DFT results

* SrAuCuSi2 (space group I-4m2), Zn substituting for Cu, 1 in 5: DFT-LDA DOS within ~0.4 eV of E<sub>F</sub> 0.301 states/eV per atom
* Y<sub>2</sub>Ir<sub>3</sub>Rh (space group R-3m, no. 166), substitutional Co impurity at the Rh site, 1 in 4: SG4 DOS within ~0.4 eV of E<sub>F</sub> 0.803 states/eV per atom